Compound, Space group, System, Functional, Volume [Å³ per atom]
tetragonal Mg2CdZnSe4, P-4m2, (110) in-plane biaxial strain of +1%, MACE-MPA-0 (machine-learned potential), 27.2
cubic TaNiSi, F-43m, (001) in-plane biaxial strain of -1%, PBEsol, 14.6